Simulation summary

Task: estimate the r2SCAN+rVV10 result for a vacuum-separated ZrO$_{2}$ (011) slab containing 8 cation planes and constructed from the non-centrosymmetric orthorhombic structure (space group Pca2_1) (c as polar axis, N and F replacing O on the (+) and (−) surfaces respectively, 1 each per 38 Å² cell) (remark: not checked against measurements).
Answer: average bond length in cation layer 7 from the positive polar surface 2.149 Å and average bond length in cation layer 8 from the positive polar surface 2.087 Å

Q: What does r2SCAN+rVV10 give for a vacuum-separated HfO$_{2}$ (001) slab containing 12 cation planes and constructed from the non-centrosymmetric orthorhombic structure (space group Pca2_1) (polarization along the c axis, (1×2) surface cell, 1 O²⁻ added to the positive side and 1 removed from the negative side per 52 Å²) (remark: not checked against measurements)?
A: The average bond length in cation layer 7 from the positive polar surface is 2.132 Å, the average bond length in cation layer 8 from the positive polar surface is 2.131 Å, the average bond length in cation layer 9 from the positive polar surface is 2.131 Å, the average bond length in cation layer 10 from the positive polar surface is 2.129 Å, the average bond length in cation layer 11 from the positive polar surface is 2.124 Å and the average bond length in cation layer 12 from the positive polar surface is 2.039 Å.

Q: What does r2SCAN+rVV10 give for a vacuum-separated Hf$_{0.5}$Zr$_{0.5}$O$_{2}$ (101) slab containing 8 cation planes and constructed from the non-centrosymmetric orthorhombic structure (space group Pca2_1) ([001] polar axis, Hf and Zr on alternating atomic planes, coverage per 37 Å² of 1 NH$_{2}$⁻ (positive face) and 1 H⁺ (negative face)) (remark: not checked against measurements)?
A: The average bond length in cation layer 7 from the positive polar surface is 2.134 Å and the average bond length in cation layer 8 from the positive polar surface is 2.071 Å.